Calculated properties

[DFT-r2SCAN] Gd3ScO6 [R-3]: first-order pressure coefficient of the electronic gap = 22.2 meV/GPa, calculated volumetric deformation potential of the energy gap = -3.32 eV, calculated dE_g^dir/d ln V = -3.68 eV, d ln M/d ln V = 0.02, bulk modulus (K) = 149 GPa
[r²SCAN+rVV10] Er6NiI10 [P-1] (remark: 4f levels left out): first-order pressure coefficient of the electronic gap = -99.7 meV/GPa, calculated volumetric deformation potential of the energy gap = 2.30 eV, calculated dE_g^dir/d ln V = 1.97 eV, bulk modulus (K) = 23.1 GPa